DFT results

Sc2InAlN4 [C2/m, No. 12]
functional: GGA-PBEsol
static dielectric constant ε0: 42

GeSi6C [R3m], +2.4% uniaxial strain along [1-100], other dimensions held
functional: PET-OMat-S (machine-learned potential)
lowest zone-center optical phonon frequency (negative if imaginary): 86.97 1/cm